Calculated properties

1. Al2Ga2NP3 (Cm, monoclinic): GFN1-xTB (tight binding) incompressibility 72 GPa
2. Cu4FeS7Si2 (C2, monoclinic): mBJ (remark: not the ground state) maximum local spin moment 3.397 μB
3. Ag8Au (I4/mmm, tetragonal), +1.5% biaxial strain in the (001) plane: DFT (r2SCAN) volume per atom 17.5 Å^3/atom
4. Mo2PtSe2Te4 (P-6m2, hexagonal), -1% biaxial strain in the (0001) plane: rev-vdW-DF2 average DOS within approximately ±0.2 eV of the Fermi level 0.402 states/eV per atom, strain energy Es 2.175 meV per atom, average in-plane stress (tensile positive) -1.298 GPa